r2SCAN+rVV10 predicts that one N atom on free-standing monolayer h-BN with a 21.8° tilt boundary of pentagons and heptagons, with B-B bonds (the relaxed defect's two sides differ, and one is called the upper, where it lands from above) has a guest z-position relative to the sheet's mid-plane, positive upward of 1.36 angstrom, a Bader charge q on the N atom of -1.58 e, a site-projected magnetic moment of N inside its PAW sphere of 0.65 Bohr magnetons, a distance d(N–B) from the guest N to the sheet's closest B of 1.43 angstrom, a maximum displacement magnitude u_max among sheet atoms of 0.52 angstrom and a net spin magnetic moment μs of 1 Bohr magnetons.

r2SCAN+rVV10 predicts that one Y atom on free-standing monolayer h-BN with a 21.8° tilt boundary of pentagons and heptagons, with N-N bonds (at its deepest site) has a vertical displacement from the sheet midplane, upward positive of -2.11 angstrom, an Y Bader charge of 1.40 e, an atomic moment of yttrium by Hirshfeld analysis of 0.83 Bohr magnetons, a total spin moment M_tot of 1 Bohr magnetons, a d_min(Y–N) of 2.10 angstrom and a d_min(Y–B) of 2.89 angstrom.

r2SCAN+rVV10 predicts that the system of one He atom and an unsupported 1H-MoTe2 monolayer with one vacant Te site in its upper face (at the top of the permeation barrier) has a guest z-position relative to the sheet's mid-plane, positive upward of -1.05 angstrom, an off-center distance from the middle of the defect, parallel to the surface of 2.05 angstrom, a Bader charge q on the He atom of -0.13 e, a distance d(He–Mo) from the guest He to the sheet's closest Mo of 2.39 angstrom, a distance d(He–Te) from the guest He to the sheet's closest Te of 2.37 angstrom and a rim widening, average in-plane displacement of the nearest Mo atoms away from the permeant of 0.20 angstrom.

r2SCAN+rVV10 gives one F atom on free-standing monolayer h-BN with a Stone-Wales defect (the relaxed defect's two sides differ, and one is called the upper, at the transition state for passing through) (remark: bonds of the sheet break open; the atom heals the defect) a guest z-position relative to the sheet's mid-plane, positive upward of 0.03 angstrom, a Bader charge q on the F atom of -0.90 e, a site-projected magnetic moment of F inside its PAW sphere of 0.02 Bohr magnetons, a distance d(F–B) from the guest F to the sheet's closest B of 1.33 angstrom, a maximum displacement magnitude u_max among sheet atoms of 1.03 angstrom and a membrane deformation energy of 4.45 eV.

r2SCAN+rVV10 predicts that single Re atom on suspended single-layer 1T-TiS2 with one V_S in the top face (adatom arriving from the upper side, at its relaxed position) (remark: this method missed its lab check) has a vertical displacement from the sheet midplane, upward positive of 1.56 angstrom.

r2SCAN+rVV10 predicts that single Sc atom on a suspended 1T-PtSe2 monolayer containing a single Pt vacancy (at the top of the penetration barrier) has a vertical displacement from the sheet midplane, upward positive of -1.39 angstrom, a Sc Bader charge of 1.68 e, an atomic moment of scandium by Hirshfeld analysis of 0.07 Bohr magnetons, a total spin moment M_tot of 1 Bohr magnetons, a d_min(Sc–Se) of 2.52 angstrom and a d_min(Sc–Pt) of 2.65 angstrom.

r2SCAN+rVV10 predicts that one He atom on free-standing monolayer 1H-MoS2 with a vacancy of one Mo and three of its S neighbours (cut from the upper face) (at the top of the permeation barrier) (remark: the defect has reconstructed, with an atom moved to another site) has a guest z-position relative to the sheet's mid-plane, positive upward of -0.42 angstrom, an off-center distance from the middle of the defect, parallel to the surface of 0.22 angstrom, a Bader charge q on the He atom of -0.06 e, a distance d(He–S) from the guest He to the sheet's closest S of 2.24 angstrom, a distance d(He–Mo) from the guest He to the sheet's closest Mo of 3.06 angstrom and a rim widening, average in-plane displacement of the nearest S atoms away from the permeant of 0.26 angstrom.

r2SCAN+rVV10 gives one S atom on free-standing monolayer h-BN with a 21.8° tilt grain boundary of pentagons and heptagons containing B–B bonds (at the top of the barrier to passing through, sides of the relaxed defect inequivalent, one called upper) (remark: bonds of the sheet break open) a guest z-position relative to the sheet's mid-plane, positive upward of 0.22 angstrom, a Bader charge q on the S atom of -1.36 e, a site-projected magnetic moment of S inside its PAW sphere of 0.00 Bohr magnetons, a distance d(S–B) from the guest S to the sheet's closest B of 1.80 angstrom, a maximum displacement magnitude u_max among sheet atoms of 2.36 angstrom and a membrane deformation energy of 8.51 eV.

r2SCAN+rVV10 predicts that Re single atom + 2 V_Se (adjacent, both top layer) in free-standing 1H-WSe2 monolayer (adatom arriving from the upper side, at its relaxed position) (remark: this method missed its lab check) has a vertical displacement from the sheet midplane, upward positive of 1.75 angstrom.